r2SCAN predicts that wurtzite GaN with Sr on 12.5% of the cation sites and Ge on 12.5% of the cation sites (stress-free, one quasi-random Ga36Sr6Ge6N48 cell) (remark: not checked against measurements) has a static permittivity perpendicular to c (at fixed strain) of 11.20 and a static permittivity along c (at fixed strain) of 11.96.